davidlloydite (Zn3(AsO4)2·4H2O); GW (G0W0@r2SCAN); computed band gap: 6.3 eV
hexagonal ZrPt2Zn3 in P6/mmm; r2SCAN meta-GGA; computed band gap: 0.0 eV
Co2PdPtSi2 in P4mm; HSE06 hybrid DFT; computed band gap: 0.0 eV
Fe3Ge4 in C2/m; r2SCAN meta-GGA; computed band gap: 0.0 eV
Fe3B7O13I in R3c; HSE06 hybrid DFT; computed band gap: 4.1 eV
Cs3Na2AgF9 in P-3m1; r2SCAN meta-GGA; computed band gap: 0.0 eV
triclinic Ni2FeV3(PO4)6 in P1; HSE06 hybrid DFT; computed band gap: 1.7 eV
rhombohedral La2Mg16Sn in R3m; r2SCAN meta-GGA; computed band gap: 0.0 eV
rhombohedral Y3ScTe6 in R-3; HSE06 hybrid DFT; computed band gap: 2.1 eV
VMnB3 in Cmcm; r2SCAN meta-GGA; computed band gap: 0.0 eV
rhombohedral Li2CaAu2As2 in R-3m; HSE06 hybrid DFT; computed band gap: 0.0 eV
orthorhombic NaSr2BiS4 in Imma; HSE06 hybrid DFT; computed band gap: 2.6 eV